| formula | space group | system | theory | remark | surface energy [J/m2] |
|---|---|---|---|---|---|
| (11-20) AlBNP surface | #156 | 9.5 Å thick film | PET-OMat-S (machine-learned potential) | - | 1.23 |
| (11-20) WC-type tungsten mononitride surface | - | 14.4 Å thick film | MACE-MPA-0 (machine-learned potential) | - | 2.24 |
| Pt2Mo-type VNi2 | Immm | (001) surface, 3.8 Å film | DFT (PBEsol) | - | 3.10 |
| (11-20) ordered In0.2Al0.8P0.4As0.6 surface | #160 | 6.0 Å thick film | PET-MAD-S 1.6 (machine-learned potential) | - | 0.84 |
| Cu2SnS3 | Cc | (010) surface, 5.7 Å film | PET-MAD-S 1.6 (machine-learned potential) | - | 0.50 |
| silver(I) perrhenate (AgReO4) | #88 | (001) surface plane, 11.6 Å thick film | r2SCAN meta-GGA | - | 0.29 |
| (11-20) VWN2 surface | #187 | 4.2 Å thick film | DFT (PBE) | - | 2.70 |
| MgCdSSe | R3m | (11-20) surface, 4.2 Å film | WC | doubtful: it includes the strain energy of another functional's geometry | 0.43 |
| (0001) Li3Ga2 surface | #166 | 4.6 Å thick film | revPBE | - | 0.71 |
| (010) ordered W0.8Mo0.2 surface | #69 | 4.5 Å thick film | PET-OMAD-S (machine-learned potential) | - | 3.25 |
| CuSe | P63/mmc | (10-10) surface, 10.1 Å film | DFT (PBEsol) | - | 0.72 |
| (110) ordered Hf0.5Ti0.5O2 surface | #26 | 3.6 Å thick film | DFT (PBEsol) | - | 0.46 |
| (11-20) CoNiCu surface | #156 | 3.7 Å thick film | DFT (PBEsol) | - | 2.49 |
| (001) TiIrSi2 surface | #11 | 18.1 Å thick film | r2SCAN meta-GGA | - | 1.87 |
| (11-20) TiSiC2 surface | #156 | 4.9 Å thick film | DFT (PBEsol) | - | 2.24 |
| (010) β-gold monoselenide surface | - | 7.5 Å thick film | PET-OMAD-S (machine-learned potential) | - | 0.85 |